DFT results

When orthorhombic Sc₂Se₂S [#70] is calculated with HSE06, the computed direct band gap is 1.62 eV.